Calculations on Zn2CdCu3O6 (space group P3m1) with AM05+U (remark: doubtful) yield a largest on-site spin moment of 0.612 μB.
Calculations on Mg5S2Te3 (space group I-4m2) (+5.4% shear strain between [110] and [001]) with PBEsol yield a lowest zone-center optical phonon frequency (negative if imaginary) of 39.19 1/cm, an orientationally averaged electronic relative permittivity ε_r,∞ of 5.285 and a n_avg (long-wavelength limit, mean over directions) of 2.299.
Calculations on ScGaAlN3 (space group Imm2) with PBEsol yield a lowest zone-center optical phonon frequency (negative if imaginary) of 161.6 1/cm, an orientationally averaged electronic relative permittivity ε_r,∞ of 7.916, an orientation-averaged phonon thermal conductivity at 300 K of 7.940 W/(m K), an orientation-averaged phonon thermal conductivity at 300 K for isotopically pure material of 7.955 W/(m K) and a n_avg (long-wavelength limit, mean over directions) of 2.813.
Calculations on PtTiBa2O6 (space group Fm-3m) (in the unit cell of Ba2ZrPtO6) with HSE06 yield a calculated electronic band gap of 2.20 eV.